Calculated properties

crystal; space group; case; functional; remark; result
gallium(III) nitride; P63mc; wurtzite structure, under a constant hydrostatic pressure of 4 GPa, in shear on (0001) along [1-100], other stresses relaxed, stress and strain counted from the hydrostatic state; DFT (PBEsol); -; "true shear stress at a shear strain of 21% 15.9 GPa; true shear stress at a shear strain of 24.5% 17.5 GPa; true shear stress at a shear strain of 28% 18.6 GPa; true shear stress at a shear strain of 31.5% 19.3 GPa; true shear stress at a shear strain of 35% 19.3 GPa"
rhombohedral molybdenum(IV) sulfide; -; substitutional chlorine impurity at the sulfur site (ClS), on the 3a site with 3 Mo neighbours at a mean 2.40 Å; DD-RSH-CAM; "a charge may not be stable; this method missed its lab check"; lower end of the stable charge-state range -1 e
amorphous Al2O3 with 7.2 OH per nm²; -; "surface O atom (bonded to H and 2 Al; donating an H bond to O; 2.5 Å below the adsorbate-free surface's top heavy atom) beside intact adsorbed SiHCl3, coverage 0.90 per nm²"; r²SCAN ΔSCF on r²SCAN+rVV10 geometries; "its lab check passed, but had no case like this; one small patch, and a learned potential made the glass; the surface is metastable, as it has a lower form; at best metastable, as a reacted form is lower; a bond of the surface opens"; "O 1s XPS peak position on a binding-energy scale zeroed at the adsorbate-free surface's vacuum level and calibrated with one measured line 537.93 eV; E_B(O 1s) − E_B(substrate O 1s) 1.90 eV; initial-state O 1s chemical shift referenced to the substrate signal 1.39 eV; ΔBE_final(O 1s) vs. substrate peak 0.51 eV"
the reaction TiBr* + H* → Ti* + HBr* on N/Ti-terminated TiN(100); -; -; harmonic transition-state theory on optB88-vdW//rev-vdW-DF2; "the same calculation in rev-vdW-DF2 missed its lab check on barriers; freeing the products takes more than this barrier; no saddle, and the path may rise further; a reactant or product has no intact minimum"; "log10 of the forward rate constant in site⁻¹ s⁻¹ at 200 °C and unit coverages -11.1; log10 of the forward rate constant in site⁻¹ s⁻¹ at 300 °C and unit coverages -7.0; log10 of the forward rate constant in site⁻¹ s⁻¹ at 400 °C and unit coverages -4.1"
amorphous TiO2 with 4.1 OH per nm²; -; "reaction O-H* + Hf(NMe2)4 → O-Hf(NMe2)3* + HNMe2 (Hf(NMe2)4 = tetrakis(dimethylamido)hafnium) at a full inhibitor layer of bis(dimethylamino)dimethylsilane (bound by SiMe2(NMe2)2 + H* → SiC4H12N* + C2H7N; 2.0 per nm²), less one molecule per cell,, 1.46 nm² cell"; HSE06-D3(BJ)//r²SCAN+rVV10; "not checked against measurements; an unconfirmed saddle; one patch of a glass that a learned potential made"; "TS energy relative to separated reactants -1.24 eV; reaction barrier from the adsorbed state 0.76 eV; transition-state energy difference between the inhibited and uninhibited surfaces (inhibited − uninhibited, each at its best site) 1.08 eV"
an extra O atom in amorphous Ti42Si8N50; -; mean over cells, without zero-point energy; PBEsol on rescaled r²SCAN geometries; "not checked against measurements; a saddle's energy may be too low, if the glass itself settled; for H in metallic glasses such barriers are mostly above the measured ones; a learned potential made the glass"; "activation energy of permeability (per atom, from triplet-state O2 gas) -2.02 eV; diffusion barrier 2.38 eV"
O3 adsorbed on fluorinated rutile SnO2(110), with 4.7 terminal F and 4.7 bridging F per nm²; -; coverage 0.78 per nm², intact; rev-vdW-DF2//r²SCAN+rVV10; "not checked against measurements; depends on the slab's thickness"; ΔE_ads (negative means binding) -0.23 eV
gallium(III) arsenide; -; B_{i} migration, path: the lowest for long-range travel, charge +1; DFT (r2SCAN); "a rival form or path lies close; this method missed its lab check"; "migration volume (positive if pressure raises the barrier) 1.8 Å³; rate of change of the diffusion barrier with equibiaxial tensile strain in the (001) plane, lowest value over orientations -51 meV/%; strain derivative of the migration barrier for biaxial strain in the (001) plane (tensile positive), maximum over orientations 76 meV/%; minimum strain derivative of the migration barrier over orientations, uniaxial stress along [110] (tensile strain positive) -68 meV/%; maximum strain derivative of the migration barrier over orientations, uniaxial stress along [110] (tensile strain positive) 51 meV/%"
niobium metal; Im-3m; substitutional tin impurity (SnNb); LAK + defect scattering theory; -; residual resistivity increase per at.% of defects, dilute limit 6.08 μΩ cm per at.%
amorphous In-Ga-Zn oxide (In:Ga:Zn = 2:1:2); -; "Zn atom (neighbours O at 1.97, 2.01, 2.03 and 2.10 Å; H at 1.83 Å; nearest metal Zn at 2.85 Å; 1.83 Å from the defect) at interstitial H (charge -1; as H on metal; nearest metals Zn at 1.8 Å, In at 1.9 Å, Zn at 2.4 Å, In at 3.3 Å and Zn at 3.4 Å)"; LAK on r²SCAN geometries; "such values missed their lab check; a learned potential made the glass; usually not the lowest form at this charge"; "nuclear quadrupole coupling constant C_Q of ⁶⁷Zn 15.5 MHz; electric field gradient asymmetry parameter 0.60"
Gd- and Ta-codoped o-Hf0.5Zr0.5O2 (Pca2₁), Gd at 6.25% and Ta at 6.25% of the cation sublattice; -; stress-free, one quasi-random Hf14Zr14Gd2Ta2O64 cell, single domain, axis 1 the long one and 3 along the polarization as counted from fluorite; hybrid DFT (HSE06); not checked against measurements; "e33 piezoelectric coefficient -1.41 C/m2; e31 piezoelectric coefficient -2.09 C/m2; e32 piezoelectric coefficient -1.60 C/m2; e15 piezoelectric coefficient -0.33 C/m2; e24 piezoelectric coefficient 0.61 C/m2"
the gas-phase ion-pair formation e⁻ + (SiH3)2O → SiH2(OSiH3)⁺ + H⁻ + e⁻; -; -; r²SCAN-D4//ωB97X-D3(BJ); not checked against measurements; reaction threshold energy from thermochemistry at 0 K 10.33 eV
ferroelectric Pca2_1 ZrO2(001) film sandwiched between Nb(110) electrodes under short-circuit conditions; -; 8 cation planes thick, bcc Nb strained to fit the film, abrupt single-domain model, polarization counted from cubic fluorite; r²SCAN+rVV10; "this method missed its lab check; includes any change in the interface's bonding"; "electron barrier change ΔΦ_n upon polarization switching (away from the electrode minus toward it) 0.31 eV; electron barrier change ΔΦ_n upon switching, scaled to the thick-film limit (polarization away from the electrode minus toward it) 0.33 eV; effective screening length λ_eff 0.027 Å"
(001)-oriented SrRuO3/P4mm-BaTiO3/SrRuO3 heterostructure with SrO-terminated electrodes under short-circuit boundary conditions; -; 17 cation planes thick, ending in TiO2, at -2% biaxial strain, cubic perovskite SrRuO3 strained to fit the film, abrupt single-domain model, at the interface that the polarization points away from; r²SCAN+rVV10; not checked against measurements; "areal density of contacts between titanium in the film and oxygen in the electrode 6.6 per nm²; smallest interatomic separation between film-side Ti and electrode-side O 2.07 Å; interatomic distance averaged over Ti(film)···O(electrode) contacts 2.07 Å; areal density of contacts between oxygen in the film and strontium in the electrode 26.5 per nm²; smallest interatomic separation between film-side O and electrode-side Sr 2.65 Å; interatomic distance averaged over O(film)···Sr(electrode) contacts 2.65 Å"
gaseous RuO2; -; name: ruthenium dioxide; r²SCAN-D4//ωB97X-D3(BJ); -; vertical ionization potential 9.78 eV
BaIrP; P213; r2SCAN structure; r²SCAN + SOC; -; "specific Sharvin conductance, (001) plane 0.177 ×10¹⁵ S/m²; specific Sharvin conductance, (110) plane 0.182 ×10¹⁵ S/m²; specific Sharvin conductance, (111) plane 0.189 ×10¹⁵ S/m²"